{"formula": "Ir4Mg3Si", "sg": "I4/mmm", "xc": "r2SCAN+SOC", "ΔE_f [eV/atom]": -0.50}
{"formula": "PdCo2PtGe2", "sg": "Amm2", "xc": "PBEsol", "ΔE_f [eV/atom]": -0.16}
{"formula": "Al3GaGe4Se4", "sg": "R-3m", "xc": "PET-OMat-S (machine-learned potential)", "remark": "doubtful: it includes the strain energy of another functional's geometry", "ΔE_f [eV/atom]": -0.47}
{"formula": "Y3Fe2B2N3", "sg": "I4/mmm", "case": "spins ferromagnetic", "xc": "PBEsol", "ΔE_f [eV/atom]": -1.30}